Calculated properties

(100) face of TiN with no adsorbed species, one impact of a neutral 50 eV Ar atom, incident along the normal, aimed at a point 0.1 Å from the highest Ti atom, on a line that passes 0.10 Å from Ti 0.2 Å below the top and 0.10 Å from N 2.2 Å below the top, slab at 0 K
functional: r2SCAN molecular dynamics
remark: not checked against measurements; one trajectory, not a mean
number of lost slab bonds between the atoms that remain, after relaxing: 5
number of bonds formed in the slab between the remaining atoms after relaxation: 3